Calculated properties

formula	symmetry	system	functional	reflectivity R(λ = 300 nm) [%]	−ε′/ε″ (300 nm)	CIE 1976 lightness (L*)	red–green coordinate a*	CIELAB b*	chroma in the L*a*b* color space
calcium magnesium silicide (CaMgSi)	Pnma, orthorhombic	wavelength: 300, thickness: 10	DFT-PBEsol	54	0.62	82	-3	3	4
BiSbTe$_{2}$	P3m1, trigonal	wavelength: 300, thickness: 10	DFT-PBEsol	71	1.87	92	0.00	0.00	0.00